Sr₂Pd₃ZnGe₄ (P4̄m2, #115), +1% strain applied along the [001] axis; DFT (r2SCAN); average strain perpendicular to the loading direction -0.387 %
Pb₇S₅Se₂ (C2/m, #12), ε_biax = +3% in the (001) plane, all other strains zero; hybrid DFT (HSE06); calculated direct gap Eg,dir 1.022 eV; strain energy 18.32 meV per atom; average of the two in-plane principal stresses (tension taken as positive) 3.341 GPa
La₂PbI₂ (R3̄m, #166), biaxial ε∥ = -1%, (001) plane; rev-vdW-DF2; volume 39.7 Å3/atom
HgGe₂SnSe₄ (Cmmm, #65); rMS-RPBEl; electronic density of states near the Fermi level (within about 0.2 eV) 0.210 states/eV per atom